Simulation summary

- aqueous [Al(HSO3)(OH)(H2O)4]⁺, octahedral, singlet, ligand bound by 1 O, protonated at O; ligand, in any protonation state: sulfite: ωB97M-V/SMD//B3LYP-D4 with no outer waters HOMO energy level (E_HOMO) -9.941 eV, lowest virtual orbital energy ε_L (possibly a diffuse state) 0.415 eV, Gibbs energy of solvation in a continuum solvent -423.6 kJ/mol, dipole moment μ about the centre of mass 19.72 D
- NaCl (Fm-3m), cleavage on the (210) plane, cut between atomic planes 1.25 Å apart, with Na and Cl outermost on both sides: DFT (r2SCAN) decohesion stress at 0.15 Å opening without atomic relaxation 2.29 GPa, decohesion stress at 0.3 Å opening without atomic relaxation 3.49 GPa, decohesion stress at 0.45 Å opening without atomic relaxation 4.07 GPa, decohesion stress at 0.56 Å opening without atomic relaxation 4.03 GPa, decohesion stress at 0.6 Å opening without atomic relaxation 4.16 GPa, decohesion stress at 0.8 Å opening without atomic relaxation 3.93 GPa